Crystal  Space group  Case  Functional  Remark  Result
WMo2O6  P42/mnm  (001)-oriented surface, 4.0 Å film  PBEsol  -  specific surface energy 1.6 J/m2
Mg2Ag2In  P4/mbm  (100) surface, 7.5 Å film  PET-OMat-S (machine-learned potential)  -  specific surface energy 0.7 J/m2
KUF6  R-3  (11-20)-oriented surface, 3.8 Å film  LDA+U  doubtful: it includes the strain energy of another functional's geometry  specific surface energy 0.1 J/m2
NpCl4  I41/amd  (110)-oriented surface, 17.4 Å film  r2SCAN  doubtful: the cell isn't fully relaxed  electron affinity 7.1 eV